When La4Ir3Cu [Pmm2] is calculated with r2SCAN meta-GGA, the stiffness matrix element C44 is 34.3 GPa, the stiffness matrix element C55 is 15.5 GPa and the stiffness matrix element C66 is 22.6 GPa.